Simulation summary

Task: estimate the DFT-r2SCAN result for Sn-119 Mossbauer data on CaMg30SnO32 (calcium magnesium tin oxide) (P4/mmm).
Answer: isomer shift against CaSnO3 or SnO2 (Sn) 4.24 mm/s, quadrupole splitting (Sn) -0.10 mm/s, field gradient Vzz (Sn) 1.19 ×10²¹ V/m² and field gradient's asymmetry (Sn) 0.00

Task: estimate the DFT-r2SCAN result for Sn-119 Mossbauer data on intermetallic Mg8Au2Sn (Cm).
Answer: isomer shift against CaSnO3 or SnO2 (Sn) 1.94 mm/s, quadrupole splitting (Sn) -0.26 mm/s, field gradient Vzz (Sn) 3.06 ×10²¹ V/m² and field gradient's asymmetry (Sn) 0.48

Task: estimate the r2SCAN+rVV10 result for Sn-119 Mossbauer data on Tl2SnTeO6 (P-31c).
Answer: isomer shift against CaSnO3 or SnO2 (Sn) 0.18 mm/s, quadrupole splitting (Sn) -0.48 mm/s, field gradient Vzz (Sn) 5.84 ×10²¹ V/m² and field gradient's asymmetry (Sn) 0.00

Q: What does DFT-r2SCAN give for the 119Sn Mössbauer spectrum of Hg3SnH4 (P-1)?
A: The isomer shift against CaSnO3 or SnO2 (Sn) is 2.83 mm/s, the quadrupole splitting (Sn) is -0.67 mm/s, the field gradient Vzz (Sn) is 7.82 ×10²¹ V/m² and the field gradient's asymmetry (Sn) is 0.42.

Q: What does r2SCAN+rVV10 give for the 119Sn Mössbauer spectrum of Sr2SnN (Cmcm)?
A: The isomer shift against CaSnO3 or SnO2 (Sn) is 2.33 mm/s, the quadrupole splitting (Sn) is 0.94 mm/s, the field gradient Vzz (Sn) is -11.2 ×10²¹ V/m² and the field gradient's asymmetry (Sn) is 0.29.

Q: What does r2SCAN+rVV10 give for Sn-119 Mossbauer data on ZnSnSb2 (zinc tin antimonide) (P-4m2)?
A: The isomer shift against CaSnO3 or SnO2 (Sn) is 1.98 mm/s, the quadrupole splitting (Sn) is 0.10 mm/s, the field gradient Vzz (Sn) is -1.22 ×10²¹ V/m² and the field gradient's asymmetry (Sn) is 0.00.

Task: estimate the DFT-r2SCAN result for Sn-119 Mossbauer data on PtSnSb (platinum tin antimonide) (P2_1/c).
Answer: isomer shift against CaSnO3 or SnO2 (Sn) 2.08 mm/s, quadrupole splitting (Sn) 1.12 mm/s, field gradient Vzz (Sn) -13.5 ×10²¹ V/m² and field gradient's asymmetry (Sn) 0.12

Task: estimate the DFT-r2SCAN result for the 119Sn Mössbauer spectrum of BaIrSn2 (Cmcm).
Answer: isomer shift against CaSnO3 or SnO2 (Sn) 1.89 mm/s, quadrupole splitting (Sn) -0.79 mm/s, field gradient Vzz (Sn) 9.18 ×10²¹ V/m² and field gradient's asymmetry (Sn) 0.46

Task: estimate the r2SCAN+rVV10 result for Sn-119 Mossbauer data on PdSnS4 (palladium tin sulfide) (P2/m).
Answer: isomer shift against CaSnO3 or SnO2 (Sn) 1.23 mm/s, quadrupole splitting (Sn) 0.39 mm/s, field gradient Vzz (Sn) -4.35 ×10²¹ V/m² and field gradient's asymmetry (Sn) 0.70

Task: estimate the DFT-r2SCAN result for Sn-119 Mossbauer data on ScSnO2 (scandium tin oxide) (R-3m).
Answer: isomer shift against CaSnO3 or SnO2 (Sn) 2.80 mm/s, quadrupole splitting (Sn) -1.14 mm/s, field gradient Vzz (Sn) 13.7 ×10²¹ V/m² and field gradient's asymmetry (Sn) 0.00

Task: estimate the DFT-r2SCAN result for Sn-119 Mossbauer data on Sc4GaSnN2 (scandium gallium tin nitride) (P-6m2).
Answer: isomer shift against CaSnO3 or SnO2 (Sn) 2.13 mm/s, quadrupole splitting (Sn) 2.72 mm/s, field gradient Vzz (Sn) -32.8 ×10²¹ V/m² and field gradient's asymmetry (Sn) 0.00

Task: estimate the r2SCAN+rVV10 result for Sn-119 Mossbauer data on SrSn3Cl8 (strontium tin chloride) (Pm-3m).
Answer: isomer shift against CaSnO3 or SnO2 (Sn) 4.42 mm/s, quadrupole splitting (Sn) 0.01 mm/s, field gradient Vzz (Sn) -0.173 ×10²¹ V/m² and field gradient's asymmetry (Sn) 0.00

Q: What does DFT-r2SCAN give for Sn-119 Mossbauer data on intermetallic Ag4Zn2Sn (I4/mmm)?
A: The isomer shift against CaSnO3 or SnO2 (Sn) is 2.82 mm/s, the quadrupole splitting (Sn) is -0.24 mm/s, the field gradient Vzz (Sn) is 2.91 ×10²¹ V/m² and the field gradient's asymmetry (Sn) is 0.00.

Q: What does DFT-r2SCAN give for Sn-119 Mossbauer data on intermetallic Sc4Ru5Sn (P4/mmm)?
A: The isomer shift against CaSnO3 or SnO2 (Sn) is 1.29 mm/s, the quadrupole splitting (Sn) is 0.62 mm/s, the field gradient Vzz (Sn) is -7.43 ×10²¹ V/m² and the field gradient's asymmetry (Sn) is 0.00.

Task: estimate the DFT-r2SCAN result for the 119Sn Mössbauer spectrum of BaCo4Sn12 (Im-3).
Answer: isomer shift against CaSnO3 or SnO2 (Sn) 2.27 mm/s

Task: estimate the DFT-r2SCAN result for Sn-119 Mossbauer data on Cu2NiSn3S8 (copper nickel tin sulfide) (R-3m).
Answer: isomer shift against CaSnO3 or SnO2 (Sn) 1.31 mm/s, quadrupole splitting (Sn) -0.40 mm/s and field gradient Vzz (Sn) 4.63 ×10²¹ V/m²

Q: What does DFT-r2SCAN give for Sn-119 Mossbauer data on Sr6CaSn(BO3)6 (R-3)?
A: The isomer shift against CaSnO3 or SnO2 (Sn) is 0.04 mm/s, the quadrupole splitting (Sn) is -0.22 mm/s, the field gradient Vzz (Sn) is 2.62 ×10²¹ V/m² and the field gradient's asymmetry (Sn) is 0.00.

Q: What does r2SCAN+rVV10 give for Sn-119 Mossbauer data on Ba5Sn2Te2 (barium tin telluride) (Cmce)?
A: The isomer shift against CaSnO3 or SnO2 (Sn) is 1.91 mm/s, the quadrupole splitting (Sn) is -1.74 mm/s, the field gradient Vzz (Sn) is 20.9 ×10²¹ V/m² and the field gradient's asymmetry (Sn) is 0.13.

Task: estimate the DFT-r2SCAN result for Sn-119 Mossbauer data on intermetallic AuInSn (Pnma).
Answer: isomer shift against CaSnO3 or SnO2 (Sn) 2.46 mm/s, quadrupole splitting (Sn) -0.12 mm/s, field gradient Vzz (Sn) 1.28 ×10²¹ V/m² and field gradient's asymmetry (Sn) 0.86

Task: estimate the r2SCAN+rVV10 result for Sn-119 Mossbauer data on MgSnTe2 (magnesium tin telluride) (R-3m).
Answer: isomer shift against CaSnO3 or SnO2 (Sn) 3.72 mm/s, quadrupole splitting (Sn) -0.08 mm/s, field gradient Vzz (Sn) 0.98 ×10²¹ V/m² and field gradient's asymmetry (Sn) 0.00

Q: What does DFT-r2SCAN give for the 119Sn Mössbauer spectrum of Ti2NbSnN (Cmcm)?
A: The isomer shift against CaSnO3 or SnO2 (Sn) is 1.66 mm/s, the quadrupole splitting (Sn) is -1.67 mm/s, the field gradient Vzz (Sn) is 19.8 ×10²¹ V/m² and the field gradient's asymmetry (Sn) is 0.34.

Q: What does r2SCAN+rVV10 give for Sn-119 Mossbauer data on C12H8MnN2Se3Sn (P-1)?
A: The isomer shift against CaSnO3 or SnO2 (Sn) is 1.53 mm/s, the quadrupole splitting (Sn) is -0.74 mm/s, the field gradient Vzz (Sn) is 7.82 ×10²¹ V/m² and the field gradient's asymmetry (Sn) is 0.95.

Q: What does DFT-r2SCAN give for Sn-119 Mossbauer data on MgSn(CO3)2 (R-3)?
A: The isomer shift against CaSnO3 or SnO2 (Sn) is 4.60 mm/s, the quadrupole splitting (Sn) is 0.24 mm/s, the field gradient Vzz (Sn) is -2.87 ×10²¹ V/m² and the field gradient's asymmetry (Sn) is 0.00.

Task: estimate the DFT-r2SCAN result for Sn-119 Mossbauer data on intermetallic Ti3Rh2Sn3 (P-62m).
Answer: isomer shift against CaSnO3 or SnO2 (Sn) 1.77 mm/s, quadrupole splitting (Sn) 1.14 mm/s, field gradient Vzz (Sn) -13.5 ×10²¹ V/m² and field gradient's asymmetry (Sn) 0.31

Q: What does DFT-r2SCAN give for the 119Sn Mössbauer spectrum of CaSnO3 (I4/mcm)?
A: The isomer shift against CaSnO3 or SnO2 (Sn) is -0.01 mm/s, the quadrupole splitting (Sn) is -0.06 mm/s, the field gradient Vzz (Sn) is 0.72 ×10²¹ V/m² and the field gradient's asymmetry (Sn) is 0.00.

Q: What does DFT-r2SCAN give for Sn-119 Mossbauer data on intermetallic CeSn3 (Pm-3m)?
A: The isomer shift against CaSnO3 or SnO2 (Sn) is 2.42 mm/s, the quadrupole splitting (Sn) is -1.49 mm/s and the field gradient Vzz (Sn) is 17.9 ×10²¹ V/m².

Task: estimate the DFT-r2SCAN result for Sn-119 Mossbauer data on Ti2Ni2SnSb (titanium nickel tin antimonide) (R3m).
Answer: isomer shift against CaSnO3 or SnO2 (Sn) 1.49 mm/s, quadrupole splitting (Sn) -0.05 mm/s, field gradient Vzz (Sn) 0.62 ×10²¹ V/m² and field gradient's asymmetry (Sn) 0.00

Q: What does DFT-r2SCAN give for Sn-119 Mossbauer data on intermetallic Sc6GaSn2 (P-62m)?
A: The isomer shift against CaSnO3 or SnO2 (Sn) is 1.75 mm/s, the quadrupole splitting (Sn) is -0.57 mm/s, the field gradient Vzz (Sn) is 6.85 ×10²¹ V/m² and the field gradient's asymmetry (Sn) is 0.00.

Q: What does DFT-r2SCAN give for the 119Sn Mössbauer spectrum of ZnIn6Sn (C2/m)?
A: The isomer shift against CaSnO3 or SnO2 (Sn) is 2.77 mm/s, the quadrupole splitting (Sn) is 0.52 mm/s, the field gradient Vzz (Sn) is -6.05 ×10²¹ V/m² and the field gradient's asymmetry (Sn) is 0.48.

Q: What does DFT-r2SCAN give for the 119Sn Mössbauer spectrum of Sc4Ga3Sn (Imm2)?
A: The isomer shift against CaSnO3 or SnO2 (Sn) is 1.79 mm/s, the quadrupole splitting (Sn) is 0.71 mm/s, the field gradient Vzz (Sn) is -8.54 ×10²¹ V/m² and the field gradient's asymmetry (Sn) is 0.04.

Task: estimate the r2SCAN+rVV10 result for the 119Sn Mössbauer spectrum of USnTe (P4/nmm).
Answer: isomer shift against CaSnO3 or SnO2 (Sn) 2.04 mm/s, quadrupole splitting (Sn) 2.52 mm/s, field gradient Vzz (Sn) -30.4 ×10²¹ V/m² and field gradient's asymmetry (Sn) 0.00

Q: What does DFT-r2SCAN give for Sn-119 Mossbauer data on intermetallic Mg3Ga2Sn2 (C2/m)?
A: The isomer shift against CaSnO3 or SnO2 (Sn) is 2.01 mm/s, the quadrupole splitting (Sn) is -0.25 mm/s, the field gradient Vzz (Sn) is 2.92 ×10²¹ V/m² and the field gradient's asymmetry (Sn) is 0.33.